First-principles data

When Al at a substitutional site (AlC) in cubic diamond (carbon) (charge +1, spin 1, about C3v symmetry, nucleus: C with 4 C at 1.53 to 1.54 Å, 3.73 Å from the atom with the most spin, mean of 6 alike) is calculated with r2SCAN on HSE06 geometries (remark: probably depends on the cell's size; in a test radical the isotropic part was over 25% off the all-electron value), the isotropic HFCC for ¹³C is 1.25 MHz and the dipolar ¹³C hyperfine coupling constant T (A∥ = a_iso + 2T) is 0.93 MHz.